At the optB88-vdW//rev-vdW-DF2 level, CHCHCCH* + O* -> CHCCHC* + OH* on Ir (100) (remark: not checked against measurements) shows a reaction energy relative to isolated adsorbed species, without coadsorbate interactions of 0.20 eV. According to rev-vdW-DF2 on r2SCAN+rVV10 geometries, the reaction Ge-Se + CH3OH → Ge-OCH3 + H-Se of one molecule with one Ge-Se bond in amorphous GeSe network (at one 2.42 Å bond picked as typical, with the attacked Ge bonded to 3 Se and 1 Ge, and the leaving Se to 2 Ge at an angle of 93° to the bond) (remark: the same calculation in r2SCAN+rVV10 missed its lab check on reaction energies; a learned potential made the glass; other bonds change too) has an overall reaction energy from the free gas molecule and guest-free glass to the product (negative if downhill) of 1.64 eV. At the RPBE//rev-vdW-DF2 level, the reaction Al(C2H5)2Br* → Al(C2H5)Br* + C2H5* on Al-terminated D023-ZrAl3(110) (remark: this method puts whole depositions too far uphill) shows a reaction energy relative to isolated adsorbed species, without coadsorbate interactions of -0.32 eV. According to HSE06-D3(BJ)//r2SCAN+rVV10, the reaction In-O-H* + SiH3(NiPr2) → In-O-SiH3* + HNiPr2 (next cycle's ligand exchange; following O-H* + InMe3 → O-InMe2* + CH4 and then O-InMe2* + H2O → O-InMe(OH)* + CH4 and then O-InMe(OH)* + H2O → O-In(OH)2* + CH4; the grafted In is bonded to one O and one OH of the surface) on α-cristobalite SiO2(101) with 4.9 single silanols per nm² (1.63 nm² cell) (remark: not checked against measurements; other bonds change too; the starting surface has a lower form) has a ΔE_rxn (separated reactants → separated products) of -0.69 eV, an energy of the adsorbed products relative to the separated reactants, prior to desorption of -2.03 eV and a desorption energy of the gaseous byproduct of 1.34 eV. At the rev-vdW-DF2 level, the reaction Si3H8* + Cl* → SiH3SiH2SiH2* + HCl* on Ru/Si-terminated CsCl-type RuSi(110) precovered with 7.2 Cl per nm² (0.97 nm² cell) (remark: not checked against measurements; the surface itself rearranges; the layer rearranges into a higher form than its reference, and a lower one may exist; it may split as it lands; an adsorbed state may be short-lived) shows a reaction energy relative to isolated adsorbed species, without coadsorbate interactions of 0.99 eV. According to r2SCAN+rVV10//rev-vdW-DF2, SiHI₂* → SiI₂* + H* on Si-terminated HfSi(210) (b < c < a) (remark: not checked against measurements; an adsorbate has partly split) has a reaction energy relative to isolated adsorbed species, without coadsorbate interactions of 0.08 eV. At the rev-vdW-DF2 on r2SCAN+rVV10 geometries level, the reaction In-O + HBr → In-Br + H-O of one molecule with one In-O bond in amorphous InGaZnO₄ network (at one 2.19 Å bond picked as typical, with the attacked In bonded to 6 O, and the leaving O to 4 In at angles of 108°, 112° and 139° to the bond) (remark: the same calculation in r2SCAN+rVV10 missed its lab check on reaction energies; a learned potential made the glass; other bonds change too; the search is unsure in glasses with a metal; the molecule falls apart with no barrier; the attacked bond doesn't fully break) shows an overall reaction energy from the free gas molecule and guest-free glass to the product (negative if downhill) of 2.27 eV. According to rev-vdW-DF2, the surface reaction SiH₃Cl(ads) → SiH₂Cl(ads) + H(ads) on Ni/Si-terminated NiSi(111) initially covered with PF₃ at 2.6 per nm² (1.16 nm² cell) (remark: not checked against measurements; an adsorbed state may be short-lived) has a reaction energy relative to isolated adsorbed species, without coadsorbate interactions of -1.40 eV. At the optB88-vdW//rev-vdW-DF2 level, the elementary step BH₂* + * → BH* + H* on Pt(111) (remark: not checked against measurements) shows a reaction energy relative to isolated adsorbed species, without coadsorbate interactions of -0.78 eV. At the r2SCAN on r2SCAN+rVV10 geometries level, the reaction W-O + H2S → W-SH + H-O of one molecule with one W-O bond in amorphous WO3 (mean over 3 typical bonds) (remark: the same calculation in r2SCAN+rVV10 missed its lab check on reaction energies; a learned potential made the glass; its cells are open ones, with large voids; the search is unsure in glasses with a metal; at some sites the attacked bond doesn't fully break) shows an overall reaction energy from the free gas molecule and guest-free glass to the product (negative if downhill) of 0.20 eV. At the r2SCAN+rVV10//rev-vdW-DF2 level, the reaction Rh(CO)* → Rh* + CO* on Si-terminated MnP-type RhSi(011) (axes b < a < c) precovered with 2.5 Cl per nm² (1.58 nm² cell) (remark: this method puts whole depositions too far uphill) shows a reaction energy relative to isolated adsorbed species, without coadsorbate interactions of 0.83 eV. At the r2SCAN+rVV10//rev-vdW-DF2 level, the dmap (1-dimethylamino-2-propoxide) elimination step Al(dmap)Cl₂* → AlCl₂* + dmap* on Al-terminated Ni₂Al₃(101̄1) (dmap: 1-dimethylamino-2-propoxide) (remark: this method puts whole depositions too far uphill) shows a reaction energy relative to isolated adsorbed species, without coadsorbate interactions of 0.27 eV. At the r2SCAN on r2SCAN+rVV10 geometries level, the reaction Si-O + HF → Si-F + H-O of one molecule with one Si-O bond in amorphous CaMgSi2O6 (at one 1.62 Å bond picked for a low transition state, with the attacked Si bonded to 4 O, and the leaving O to 1 Si and 2 Mg at angles of 110° and 120° to the bond) (remark: the same calculation in r2SCAN+rVV10 missed its lab check on reaction energies; a learned potential made the glass; other bonds change too; the search is unsure in glasses with a metal; the attacked bond doesn't fully break) shows an overall reaction energy from the free gas molecule and guest-free glass to the product (negative if downhill) of -0.61 eV. At the RPBE//rev-vdW-DF2 level, COOH(a) → CO(a) + OH(a) at the Al-terminated NiAl(100) surface (remark: not checked against measurements) shows a reaction energy relative to isolated adsorbed species, without coadsorbate interactions of -0.98 eV. At the optB88-vdW//rev-vdW-DF2 level, the reaction HCOOH* + Cl* → HCOO* + HCl* on Ru(0001) precovered with 5.9 Cl per nm² (1.02 nm² cell) (remark: not checked against measurements) shows a reaction energy relative to isolated adsorbed species, without coadsorbate interactions of 0.28 eV. At the r2SCAN+rVV10//rev-vdW-DF2 level, the elementary step SiH₃Cl* → SiH₃* + Cl* on the Co/Si-terminated CoSi(100) surface precovered by 3.2 Me-amd nm⁻² (1.56 nm² cell, Me-amd: N,N'-dimethylacetamidinate) (remark: not checked against measurements; the surface itself rearranges; the layer rearranges into a higher form than its reference, and a lower one may exist; it may split as it lands; the layer rearranges into a lower form than its reference; the layer has a lower arrangement that the search missed; the slab's lower magnetic state isn't used) shows a reaction energy relative to isolated adsorbed species, without coadsorbate interactions of -0.92 eV. According to HSE06-D3(BJ)//r2SCAN+rVV10, the etch step (*Ge)GeCl3 + Cl(g) → *Ge• + GeCl4(g) (Cl• breaking the last Ge-Ge back bond) on Ge(111), with one H on each top Ge atom (1.25 nm² cell) (remark: not checked against measurements; without the halogen atom's spin-orbit coupling) has an energy of reaction at the most favorable site found, from isolated reactants to desorbed products of -0.74 eV. According to optB88-vdW//rev-vdW-DF2, the Langmuir–Hinshelwood step SiH₄* + Cl* → SiH₃* + HCl* on Cl-precovered (8.9 Cl per nm²), Si-terminated Mo₃Si(110) (1.35 nm² cell) (remark: not checked against measurements; the layer rearranges into a higher form than its reference, and a lower one may exist) has a reaction energy relative to isolated adsorbed species, without coadsorbate interactions of 0.52 eV. According to RPBE//rev-vdW-DF2, SiH₂I₂* dissociation to SiH₂I* + I* on the (111) face of Si-terminated C54 TiSi₂ carrying 5.9 I per nm² (1.36 nm² cell) (remark: not checked against measurements; the surface itself rearranges; the layer has a lower arrangement that the search missed) has a reaction energy relative to isolated adsorbed species, without coadsorbate interactions of 0.92 eV. According to rev-vdW-DF2, the reaction Ni(Me-amd)2* → Ni(CH3NC(CH3)NCH2)(Me-amd)* + H* on Ni(111) (Me-amd: N,N'-dimethylacetamidinate) (remark: this method puts whole depositions too far uphill) has a reaction energy relative to isolated adsorbed species, without coadsorbate interactions of -0.22 eV. At the HSE06-D3(BJ)//r2SCAN+rVV10 with a ωB97M-V cluster correction level, the etch step (*Ge)2(*SiF)SiF + F(g) → (*Ge)(*SiF)SiF2 + *Ge• (F• breaking the Si-Ge back bond, from the Si side; Ge in place of two of the site's Si neighbours) on Si(100)-(2×1):F with one F on each dimer atom (1.18 nm² cell) (remark: not checked against measurements; its electronic state is in doubt) shows a ΔE_rxn (separated reactants → product) of -3.79 eV. At the HSE06-D3(BJ)//r2SCAN+rVV10 level, the reaction SiH3* → SiH2* + H* (decomposition of an adsorbed fragment; the group's H moves to a surface Si atom that is bonded to its site) at the two atoms of one dimer (Si-SiH3 and bare Si) on otherwise H-covered 3C-SiC(001)-2×1 (1.52 nm² cell) (remark: not checked against measurements) shows a ΔrE of -0.03 eV. At the RPBE//rev-vdW-DF2 level, the reaction Si(CH3)(N(CH3)2)* → N(CH3)2* + SiCH3* on W(110) (remark: not checked against measurements) shows a reaction energy relative to isolated adsorbed species, without coadsorbate interactions of -0.55 eV. According to rev-vdW-DF2, the surface reaction HCHO* → CH₂* + O* on the (111) face of rhodium at an initial methylcyclopentadienyl (MeCp) coverage of 1.9 nm⁻² (1.57 nm² cell) (remark: not checked against measurements) has a reaction energy relative to isolated adsorbed species, without coadsorbate interactions of -0.27 eV.